DFT results

[r2SCAN+rVV10] BiSbS2I2 (#26): formation energy = -0.44 eV/atom
[PBEsol, for the best-conducting or the mean polarisation] intermetallic CaSn (#123), wavelength: 555, thickness: 10: energy of the lowest plasmon for the best-conducting or the mean polarisation = 11.92 eV